The Zr–Zn complex (ZrAl–ZnAl) in aluminum nitride (AlN) (charge +1, spin 1/2, about Cs symmetry, nucleus: N with 3 Al at 1.90 Å and 1 Zn at 2.18 Å, with the most spin) was studied in r2SCAN on HSE06 geometries, where its ¹⁴N nuclear quadrupole coupling constant equals 4.77 MHz and its net unpaired spin inside the atomic Voronoi polyhedron equals 0.523 electrons.
Within TASK on r2SCAN geometries, InAs (space group F-43m) doped with Hg to 1.1×10²¹ cm⁻³ (6.25% substitution of In) (periodic array of neutral dopants, at the undoped r2SCAN+rVV10 lattice, no spin-orbit coupling) (remark: the same calculation in HSE06 missed its lab check) is found to have an optical band gap widening of the undoped host with the same number of holes in the rigid-band model of 0.574 eV, an optical effective mass m*_opt (undoped host, rigid bands, same hole concentration) of 0.484 m_0 and a bare plasma energy for the same number of holes in the rigid bands of the undoped host of 1.78 eV.